Computed values

- a-InGaZnO4 at a low density of 5.53 g/cm³, O atom (bonded to 1 In, 1 Ga and 1 Zn; 3.82 Å from the defect) at an O vacancy holding two H (charge 0; as two H on metals; the missing O was bonded to 4 In; nearest metals In at 2.1 Å, In at 2.3 Å, In at 2.3 Å, In at 2.5 Å and Zn at 3.5 Å): HSE06 on r²SCAN geometries (remark: such values missed their lab check; a learned potential made the glass; the structure isn't a minimum in HSE06) C_Q(¹⁷O) 5.72 MHz
- amorphous InGaZnO_x (In/Ga/Zn molar ratio 2/1/1), O atom (bonded to 2 Ga and 2 Zn; 3.19 Å from the defect) at an O vacancy (charge 0; the missing O was bonded to 2 Ga and 1 Zn; nearest metals Ga at 1.4 Å, Ga at 1.5 Å, Zn at 2.1 Å, Ga at 2.8 Å and Ga at 3.7 Å): LAK on r²SCAN geometries (remark: such values missed their lab check; a learned potential made the glass) C_Q(¹⁷O) -3.23 MHz
- amorphous oxide of In and Zn in the atomic ratio 1:1, O atom (bonded to 2 In and 2 Zn; to 1 In and 2 Zn without the defect; 2.69 Å from the defect) at interstitial H (charge -1; as H on metal; nearest metals In at 1.8 Å, Zn at 2.3 Å, Zn at 2.7 Å, Zn at 2.9 Å and Zn at 3.0 Å): DFT (r2SCAN) (remark: such values missed their lab check; a learned potential made the glass; usually not the lowest form at this charge; includes a lasting rearrangement of the glass; the sign means little, as η is near 1) C_Q(¹⁷O) -2.19 MHz, EFG asymmetry parameter η 0.98
- amorphous InGaZnO_x (In/Ga/Zn molar ratio 3/1/1), O atom (bonded to 4 In; 3.10 Å from the defect) at an O vacancy (charge +2; the missing O was bonded to 3 In and 1 Ga; nearest metals Ga at 2.1 Å, In at 2.5 Å, In at 2.5 Å, In at 2.7 Å and In at 3.3 Å): LAK on r²SCAN geometries (remark: such values missed their lab check; a learned potential made the glass) C_Q(¹⁷O) 1.72 MHz